Within DFT-r2SCAN, SrScO(BO3) in Pnma is found to have a first-order pressure coefficient of the electronic gap of 28.6 meV/GPa, a calculated band gap volume deformation potential of -3.37 eV, a calculated direct band gap deformation potential ∂Eg,dir/∂ln V of -3.37 eV and an inverse volume compressibility of 118 GPa.